DFT-r2SCAN predicts that a vacant O site near the interface of (001)-oriented monoclinic ZrO2 on amorphous SiO2 (site 5.9 Å inside monoclinic ZrO2, counted from interface 1, coordinated to 3 Zr) (remark: one site in one model; one charge is only metastable; the same calculation in HSE06 missed its lab check) has a CTL (0/-1) relative to the m-ZrO2 VBM of 4.22 eV and a CTL (-1/-2) relative to the m-ZrO2 VBM of 4.41 eV.